Calculated properties

Crystal	Case	Functional	Remark	Result
amorphous form of InGaZnO$_4$	In atom (bonded to 6 O at 2.06 to 2.41 Å), defect-free, quenched sample 3	LAK on r²SCAN geometries	such values missed their lab check, which had only other elements; a learned potential made the glass; the sign means little, as η is near 1	¹¹⁵In C_Q -284 MHz
amorphous In-Ga-Zn oxide (In:Ga:Zn = 5:1:6)	In atom (bonded to 6 O at 2.08 to 2.29 Å), defect-free, quenched sample 3	LAK on r²SCAN geometries	such values missed their lab check, which had only other elements; a learned potential made the glass; the sign means little, as η is near 1	¹¹⁵In C_Q 179 MHz
non-crystalline In-Ga oxide of metal composition In:Ga = 3:1	In atom (bonded to 6 O; 3.88 Å from the defect) at an O vacancy (charge 0; the missing O was bonded to 2 In and 1 Ga; nearest metals Ga at 1.6 Å, In at 2.0 Å, In at 2.2 Å, Ga at 3.0 Å and In at 3.5 Å)	LAK on r²SCAN geometries	such values missed their lab check, which had only other elements; a learned potential made the glass	¹¹⁵In C_Q -101 MHz
a-InGaZnO (In:Ga:Zn = 3:1:1)	In atom (bonded to 6 O; 2.58 Å from the defect) at interstitial H (charge +1; as a hydroxyl; nearest metals In at 2.4 Å, In at 2.5 Å, In at 2.6 Å, Ga at 3.1 Å and In at 3.1 Å)	HSE06 on r²SCAN geometries	such values missed their lab check, which had only other elements; a learned potential made the glass	¹¹⁵In C_Q -306 MHz
amorphous In-Ga oxide (In:Ga = 1:1)	In atom (bonded to 6 O; 3.98 Å from the defect) at interstitial H (charge +1; as a hydroxyl; nearest metals Ga at 2.5 Å, Ga at 2.7 Å, In at 2.7 Å, In at 2.7 Å and Ga at 2.8 Å)	HSE06 on r²SCAN geometries	such values missed their lab check, which had only other elements; a learned potential made the glass	¹¹⁵In C_Q 211 MHz
a-InGaZnO (In:Ga:Zn = 2:1:1)	In atom (bonded to 4 O and 1 H; to 5 O without the defect; 2.17 Å from the defect) at an O vacancy holding one H (charge +1; as H on metal; the missing O was bonded to 3 In and 1 Zn; nearest metals Zn at 1.9 Å, In at 2.2 Å, In at 2.4 Å, In at 2.6 Å and In at 3.5 Å)	r2SCAN	such values missed their lab check, which had only other elements; a learned potential made the glass	¹¹⁵In C_Q 401 MHz; EFG tensor asymmetry 0.29
a-InGaZnO (In:Ga:Zn = 3:2:1)	In atom (with a share of the trapped electrons; neighbours O at 2.03, 2.22, 2.24 and 2.27 Å; nearest metal Ga at 2.69 Å; 1.77 Å from the defect) at an O vacancy (charge 0; the missing O was bonded to 3 In and 1 Ga; nearest metals Ga at 1.4 Å, In at 1.8 Å, In at 2.3 Å, In at 2.9 Å and Ga at 3.7 Å)	LAK on r²SCAN geometries	such values missed their lab check, which had only other elements; a learned potential made the glass; the structure isn't a minimum in HSE06; the sign means little, as η is near 1	¹¹⁵In C_Q 172 MHz; EFG tensor asymmetry 0.93
non-crystalline In-Zn oxide of metal composition In:Zn = 2:1	In atom (bonded to 5 O; 3.33 Å from the defect) at an O vacancy holding one H (charge -1; as H on metal; the missing O was bonded to 3 In; nearest metals In at 2.0 Å, In at 2.0 Å, In at 2.2 Å, In at 3.3 Å and In at 3.8 Å)	r2SCAN	such values missed their lab check, which had only other elements; a learned potential made the glass; the structure isn't a minimum in HSE06; it may ionize in a larger cell; metals trap two of the electrons, and in HSE06 such forms are almost never as stable as charge +1; includes a lasting rearrangement of the glass	¹¹⁵In C_Q -133 MHz; EFG tensor asymmetry 0.75
a-InGaZnO (In:Ga:Zn = 4:2:3)	In atom (bonded to 6 O at 2.13 to 2.35 Å), defect-free, quenched sample 5	LAK on r²SCAN geometries	such values missed their lab check, which had only other elements; a learned potential made the glass	¹¹⁵In C_Q -145 MHz
amorphous In-Ga-Zn oxide (In:Ga:Zn = 2:1:2)	In atom (bonded to 6 O; 2.96 Å from the defect) at an O vacancy holding two H (charge +2; as one H on metal and a hydroxyl; the missing O was bonded to 2 In, 1 Ga and 1 Zn; nearest metals Zn at 1.9 Å, In at 2.2 Å, Ga at 2.4 Å, In at 2.6 Å and Zn at 3.2 Å)	r2SCAN	such values missed their lab check, which had only other elements; a learned potential made the glass	¹¹⁵In C_Q 145 MHz; EFG tensor asymmetry 0.88
non-crystalline In-Ga oxide of metal composition In:Ga = 2:1	In atom (bonded to 4 O at 2.04 to 2.16 Å), defect-free, quenched sample 2	LAK on r²SCAN geometries	such values missed their lab check, which had only other elements; a learned potential made the glass	¹¹⁵In C_Q 265 MHz
non-crystalline In-Zn oxide of metal composition In:Zn = 1:3	In atom (bonded to 5 O; 2.66 Å from the defect) at interstitial H (charge -1; as a hydroxyl; nearest metals In at 2.3 Å, Zn at 2.4 Å, Zn at 2.6 Å, In at 2.7 Å and Zn at 2.7 Å)	LAK on r²SCAN geometries	such values missed their lab check, which had only other elements; a learned potential made the glass; it may ionize in a larger cell; metals trap two of the electrons, and in HSE06 such forms are almost never as stable as charge +1	¹¹⁵In C_Q 260 MHz
amorphous In-Ga-Zn oxide (In:Ga:Zn = 3:1:2)	In atom (bonded to 6 O; 3.24 Å from the defect) at interstitial H (charge -1; as H on metal; nearest metals Zn at 1.7 Å, Zn at 1.7 Å, In at 3.0 Å, In at 3.2 Å and Ga at 3.3 Å)	HSE06 on r²SCAN geometries	such values missed their lab check, which had only other elements; a learned potential made the glass; the structure isn't a minimum in HSE06; usually not the lowest form at this charge; includes a lasting rearrangement of the glass	¹¹⁵In C_Q -112 MHz
a-InGaZnO (In:Ga:Zn = 1:3:6)	In atom (bonded to 6 O at 2.03 to 2.49 Å), defect-free, quenched sample 4	LAK on r²SCAN geometries	such values missed their lab check, which had only other elements; a learned potential made the glass; the sign means little, as η is near 1	¹¹⁵In C_Q 354 MHz
amorphous form of In$_2$O$_3$	In atom (bonded to 5 O; 3.95 Å from the defect) at an O vacancy holding one H (charge +1; as H on metal; the missing O was bonded to 3 In; nearest metals In at 2.1 Å, In at 2.3 Å, In at 3.1 Å, In at 3.7 Å and In at 3.9 Å)	HSE06 on r²SCAN geometries	such values missed their lab check, which had only other elements; a learned potential made the glass; includes a lasting rearrangement of the glass	¹¹⁵In C_Q 153 MHz
non-crystalline In-Zn oxide of metal composition In:Zn = 1:1	In atom (bonded to 6 O; to 5 O without the defect; 3.53 Å from the defect) at an O vacancy holding two H (charge 0; as two H on metals; the missing O was bonded to 4 In; nearest metals In at 2.1 Å, In at 2.1 Å, In at 2.3 Å, In at 2.5 Å and In at 3.5 Å)	r2SCAN	such values missed their lab check, which had only other elements; a learned potential made the glass; includes a lasting rearrangement of the glass; the sign means little, as η is near 1	¹¹⁵In C_Q -183 MHz; EFG tensor asymmetry 0.95
a-InGaZnO (In:Ga:Zn = 2:2:1)	In atom (bonded to 5 O at 2.04 to 2.24 Å), defect-free, quenched sample 3	r2SCAN	such values missed their lab check, which had only other elements; a learned potential made the glass	¹¹⁵In C_Q 194 MHz; EFG tensor asymmetry 0.79